Calculated properties

Hf2NbS3Te3 (space group P3m1, #156), antimony at the tellurium position (site 2 of 3), 1 in 12 | r²SCAN+rVV10 (remark: doubtful) | energy of substitution 1.31 eV
La4SbSe3 (space group Pmmm, #47), sulfur at the selenium position (site 2 of 2), 1 in 12 | r²SCAN+D3(BJ)-ATM (remark: doubtful: it includes the strain energy of another functional's geometry) | energy of substitution -0.29 eV
β′-Mg9Si5, nickel at the silicon position (site 2 of 3), 1 in 10 | DFT-LDA | energy of substitution 0.50 eV
Pd5AgP (space group P4/mmm, #123), mercury at the silver position, 1 in 4 | PET-OMat-S (machine-learned potential) | energy of substitution -0.40 eV
Cu2CdSiS3Se (space group Cm, #8), arsenic at the sulfur position (site 1 of 2), 1 in 12 | HSE | energy of substitution 2.13 eV
scandium thiophosphate, lead at the scandium position in a sheet, 1 in 6 | r²SCAN | energy of substitution 5.07 eV
SrNi4O8 (space group R-3m, #166), hafnium at the nickel position (site 1 of 2), 1 in 8 | r²SCAN (remark: doubtful: it includes the strain energy of another functional's geometry) | energy of substitution -7.64 eV
Sr3CaAl8 (space group R3m, #160), barium at the strontium position (next to 12 Al, 3 Ca and 1 Sr), 1 in 12 | SevenNet-0 (machine-learned potential) | energy of substitution 0.15 eV
BaMg2Si2 (space group I4/mmm, #139), potassium at the barium position, 1 in 5 | HSE | energy of substitution 1.48 eV
MgCd5Se4Te2 (space group P3m1, #156), chlorine at the selenium position (site 3 of 4), 1 in 12 | HSE (remark: doubtful: it includes the strain energy of another functional's geometry) | energy of substitution 0.87 eV
delta′-dititanium nitride (space group I4_1/amd, #141), arsenic at the titanium position, 1 in 20 | PET-MAD-S 1.6 (machine-learned potential) | energy of substitution 2.91 eV
cinnabar-type mercury selenide (space group P3_221, #154), copper at the mercury position, 1 in 12 | r²SCAN+SOC (remark: doubtful: it includes the strain energy of another functional's geometry) | energy of substitution 0.95 eV
TiNbWAl9 (space group Cm, #8), hafnium at the niobium position, 1 in 5 | HSE | energy of substitution 0.51 eV
Y2CuO4 (space group Cmce, #64), zirconium at the yttrium position, 1 in 8 | GGA-PBEsol | energy of substitution -0.96 eV
HfNiAl5 (space group P4/mmm, #123), zirconium at the hafnium position, 1 in 4 | PET-OMAD-S (machine-learned potential) | energy of substitution -0.43 eV
TaMoS3Te (space group P2/m, #10), antimony at the molybdenum position, 1 in 4 | PET-MAD-S 1.6 (machine-learned potential) (remark: doubtful: it includes the strain energy of another functional's geometry) | energy of substitution 3.48 eV